DFT results

(100)-oriented LaZnPO surface [No. 129], 8.0 Å thick film
functional: r2SCAN meta-GGA
surface energy σ: 0.97 J/m²

(010)-oriented Ti2WCu4Al surface [No. 11], 8.4 Å thick film
functional: DFT (PBEsol)
surface energy σ: 2.18 J/m²

(010)-oriented lead disulfide surface [No. 58], 10.5 Å thick film
functional: HSE06 hybrid DFT
surface energy σ: 0.17 J/m²

(001)-oriented TaAl surface [No. 141], 10.7 Å thick film
functional: r2SCAN+SOC
remark: doubtful: it includes the strain energy of another functional's geometry
surface energy σ: 1.98 J/m²

(101)-oriented Zr2Ta2Rh surface [No. 139], 9.7 Å thick film
functional: PET-OMAD-S (machine-learned potential)
surface energy σ: 2.19 J/m²

(010)-oriented HfPdSb surface [No. 62], 6.5 Å thick film
functional: DFT (PBEsol)
surface energy σ: 1.28 J/m²

(110)-oriented SrCu3Ge2 surface [No. 12], 7.8 Å thick film
functional: r2SCAN+D3(BJ)-ATM
remark: doubtful: it includes the strain energy of another functional's geometry
surface energy σ: 1.27 J/m²

(100)-oriented ZrHgS2 surface [No. 15], 12.4 Å thick film
functional: r2SCAN meta-GGA
remark: doubtful
surface energy σ: 0.40 J/m²